Simulation summary

Crystal, Case, Theory, Remark, log10 k_uni (s⁻¹) in the high-pressure limit at 200 °C, log10 k_uni (s⁻¹) in the high-pressure limit at 300 °C, log10 k_uni (s⁻¹) in the high-pressure limit at 400 °C
gas-phase reaction Pb(OEt)4 → PbH(OEt)3 + MeCHO, -, transition-state theory on ωB97M-V//PBE0-D3(BJ), not checked against measurements, -7.4, -3.8, -1.3
gas-phase reaction Te(NMe2)2 → TeH(NMe2) + MeN=CH2, -, transition-state theory on ωB97M(2)//PBE0-D3(BJ), not checked against measurements, -8.5, -4.6, -1.8
gas-phase reaction Ag(NEtMe) → AgH + MeN=CHMe, -, transition-state theory on ωB97M-V//PBE0-D3(BJ), not checked against measurements, -2.0, 0.7, 2.6
gas-phase reaction Zr(nBu)(NMe2)3 → ZrH(NMe2)3 + C4H8, C4H8: 1-butene, transition-state theory on r2SCAN-D4//PBE0-D3(BJ), not checked against measurements, -0.8, 1.6, 3.3
gas-phase reaction SiH3(OSiMe3) → SiH2 + SiMe3(OH), -, transition-state theory on CCSD(T)//PBE0-D3(BJ), not checked against measurements, -24.3, -17.6, -12.9
gas-phase reaction BiH2(tBu) → BiH + isobutane, -, transition-state theory on PBE0-D3(BJ), not checked against measurements; the products need a change of spin, -2.4, 0.4, 2.3
gas-phase reaction Sb(OtBu)3 → Sb(OH)(OtBu)2 + Me2C=CH2, -, transition-state theory on ωB97M-V//PBE0-D3(BJ), not checked against measurements, -11.3, -6.9, -3.7
gas-phase reaction Hf(iPr)(NMe2)3 → HfH(NMe2)3 + propene, -, transition-state theory on r2SCAN-D4//PBE0-D3(BJ), not checked against measurements, -1.8, 0.8, 2.6
gas-phase reaction Zr(iPr)(NMe2)3 → ZrH(NMe2)3 + propene, -, transition-state theory on CCSD(T)//PBE0-D3(BJ), not checked against measurements, -1.7, 0.9, 2.6
gas-phase reaction Se(iBu)2 → SeH(iBu) + Me2C=CH2, -, transition-state theory on ωB97M(2)//PBE0-D3(BJ), not checked against measurements, -17.9, -12.2, -8.2
gas-phase reaction Sc(nPr)3 → ScH(nPr)2 + propene, -, transition-state theory on CCSD(T)//PBE0-D3(BJ), not checked against measurements; the saddle lies below the separated products, 4.7, 6.2, 7.3
gas-phase reaction Ti(OEt)4 → Ti(OH)(OEt)3 + C2H4, -, transition-state theory on ωB97M(2)//PBE0-D3(BJ), not checked against measurements, -15.8, -10.7, -7.0
gas-phase reaction TiCp(OtBu)3 → TiCp(OH)(OtBu)2 + Me2C=CH2, -, transition-state theory on PBE0-D3(BJ), not checked against measurements, -11.5, -7.0, -3.9
the gas-phase reaction Zr(tBu)Cl3 → ZrHCl3 + Me2C=CH2, -, transition-state theory on ωB97M-V//PBE0-D3(BJ), not checked against measurements, -0.3, 2.2, 3.9
gas-phase reaction Ti(tBu)4 → TiH(tBu)3 + Me2C=CH2, -, transition-state theory on ωB97M-V//PBE0-D3(BJ), not checked against measurements, -4.8, -1.6, 0.6
gas-phase reaction AlMe2(OMe) → AlHMe2 + HCHO, -, transition-state theory on PBE0-D3(BJ), not checked against measurements; the saddle lies below the separated products, -8.5, -4.7, -2.0
gas-phase reaction Y(NEtMe)3 → YH(NEtMe)2 + MeN=CHMe, -, transition-state theory on r2SCAN-D4//PBE0-D3(BJ), not checked against measurements; the saddle lies below the separated products, 0.6, 4.1, 6.5
gas-phase reaction Hf(OEt)4 → HfH(OEt)3 + MeCHO, -, transition-state theory on r2SCAN-D4//ωB97M-V, not checked against measurements; the saddle lies below the separated products, -9.7, -5.8, -3.0
gas-phase reaction Sb(iBu)3 → SbH(iBu)2 + Me2C=CH2, -, transition-state theory on CCSD(T)//PBE0-D3(BJ), not checked against measurements, -13.6, -8.8, -5.4
gas-phase reaction La(iBu)3 → LaH(iBu)2 + Me2C=CH2, -, transition-state theory on r2SCAN-D4//PBE0-D3(BJ), not checked against measurements; the saddle lies below the separated products, 5.9, 7.3, 8.3
the gas-phase reaction GeCl3(OiPr) → GeCl3(OH) + propene, -, transition-state theory on ωB97M-V//PBE0-D3(BJ), not checked against measurements, -11.2, -6.8, -3.7
gas-phase reaction AlH2(vinyl) → AlH + C2H4, -, transition-state theory on ωB97M(2)//ωB97M-V, not checked against measurements, -18.7, -13.1, -9.2
gas-phase reaction SiH3(iBu) → SiH2 + isobutane, -, transition-state theory on r2SCAN-D4//PBE0-D3(BJ), not checked against measurements, -16.7, -11.4, -7.7
gas-phase reaction ZnMe(vinyl) → ZnHMe + C2H2, -, transition-state theory on ωB97M-V//PBE0-D3(BJ), not checked against measurements, -13.3, -8.6, -5.3
gas-phase reaction Ta(tBu)Cl4 → TaHCl4 + Me2C=CH2, -, transition-state theory on PBE0-D3(BJ), not checked against measurements; the saddle lies below the separated products, 2.3, 4.1, 5.3
the gas-phase reaction GaH2(nPr) → GaH + C3H8, -, transition-state theory on r2SCAN-D4//PBE0-D3(BJ), not checked against measurements, -9.4, -5.5, -2.7
gas-phase reaction GaMe2(iPr) → GaHMe2 + propene, -, transition-state theory on ωB97M(2)//PBE0-D3(BJ), not checked against measurements, -4.4, -1.4, 0.7
gas-phase reaction Ga(tBu)Cl2 → GaHCl2 + Me2C=CH2, -, transition-state theory on r2SCAN-D4//PBE0-D3(BJ), not checked against measurements, -8.2, -4.5, -1.9
the gas-phase reaction InEt3 → InHEt2 + C2H4, -, transition-state theory on PBE0-D3(BJ), not checked against measurements, -3.4, -0.6, 1.4
gas-phase reaction SnH3(NEt2) → SnH4 + EtN=CHMe, -, transition-state theory on CCSD(T)//PBE0-D3(BJ), not checked against measurements, -15.0, -10.0, -6.5
gas-phase reaction Ag(NEt2) → AgH + EtN=CHMe, -, transition-state theory on CCSD(T)//PBE0-D3(BJ), not checked against measurements, -3.7, -0.7, 1.5
gas-phase reaction Al(OEt)3 → AlH(OEt)2 + MeCHO, -, transition-state theory on r2SCAN-D4//PBE0-D3(BJ), not checked against measurements; the saddle lies below the separated products, -3.5, -0.5, 1.7